Computed values

crystal; space group; functional; result
B8MoNb3; P6/mmm; r²SCAN; "ρ_calc 7.00 g cm⁻³; energy above the convex hull of competing phases 55 meV per atom; cohesion energy 6.84 eV/atom; electronic density of states at the Fermi level N(E_F) 0.32 per eV per atom"
CoHf2RhSb2; I-42d; r²SCAN; net magnetic moment μ 0.0 μ_B/atom
FIOSn2; P21/m; r2SCAN with the gap of HSE06, with independent particles; "k_film(248 nm) 1.71; film refractive index at 248 nm 2.60"
RbTlS2; R-3m; r2SCAN+rVV10; formation energy from the elements -0.7 eV/atom